cubic MgCr$_4$S$_8$ [F-43m, cubic] was studied in DFT-HSE06, where its theoretical band gap E$_g$ equals 0.00 eV. NaAcW2O8 [I-4] was studied in DFT-HSE06, where its theoretical band gap E$_g$ equals 5.94 eV.